Calculated properties

Calculations on the (001) surface plane of GaIr2SiSr (P4/nmm) (half a plane of Sr termination above Si) with DFT-r2SCAN yield a work function φ of 1.71 eV.
With DFT-r2SCAN, we obtain for the (001) surface plane of AsLaOPd (P4/nmm) (La termination above 2 O) a work function φ of 3.14 eV.
Calculations on the (100) surface plane of coldwellite (Ag2Pd3S) (PdAg termination above PdS) with DFT-r2SCAN yield a work function φ of 4.83 eV.
Calculations on the (001) surface plane of AgSb2Y (P4/nmm) (half a plane of Sb termination above Y) with DFT-r2SCAN yield a work function φ of 4.82 eV.
With DFT-r2SCAN, we obtain for the (101) surface of YMnRuSi2 (I-4m2) (ending in Y over Ru) a work function φ of 2.86 eV.
Calculations on the (001) surface plane of Ni3Se2Te2V (Cmm2) (half a plane of Ni termination above 2 Se) with DFT-r2SCAN yield a work function φ of 4.45 eV.
With DFT-r2SCAN, we obtain for the (11-21) surface of CaPdPb (P-62m) (ending in half a plane of Pd over Pb) a work function φ of 3.77 eV.
Calculations on the (0001) surface plane of CuGaZr (P6_3/mmc) (CuGa termination above Zr) with DFT-r2SCAN yield a work function φ of 4.77 eV.
Calculations on the (101) surface plane of EuRhSi3 (I4mm) (half a plane of Eu termination above Si) with DFT-r2SCAN yield a work function φ of 3.09 eV.
Calculations on the (111) surface of Cu2ZrIn (Fm-3m) (ending in half a plane of In over Cu) with DFT-r2SCAN yield a work function φ of 4.53 eV.
With DFT-r2SCAN, we obtain for the (001) surface of TaCoP (Pnma) (ending in Co over P) a work function φ of 4.25 eV.
With DFT-r2SCAN, we obtain for the (0001) surface plane of Al4C5Hf2 (R-3m) (Al termination above C) a work function φ of 4.14 eV.
Calculations on the (10-11) surface of C14 MgCo2 (P63/mmc) (ending in half a plane of Co over MgCo) with DFT-r2SCAN yield a work function φ of 3.68 eV.
Calculations on the (001) surface plane of Co2HfSi2 (I4/mmm) (Hf termination above Si) with DFT-r2SCAN yield a work function φ of 3.04 eV.
Calculations on the (10-1) surface of TaNb2C3 (C2/m) (ending in TaNb2C3 over TaNb2C3) with DFT-r2SCAN yield a work function φ of 3.61 eV.
Calculations on the (001) surface plane of GdGe2Ru2 (I4/mmm) (Ge termination above 2 Ru) with DFT-r2SCAN yield a work function φ of 5.00 eV.